Calculations on W substituting for Ge (site 1 of 2) in GeSe2 [Fdd2] (1 in 12) with SCAN+rVV10 (remark: doubtful: it includes the strain energy of another functional's geometry) yield a substitutional energy of 1.45 eV.
With GGA-PBEsol, we obtain for a Sn dopant on a Cr site (site 2 of 2) in RhCr3S6 [No. 148] (1 of 9 replaced) a substitutional energy of 1.78 eV.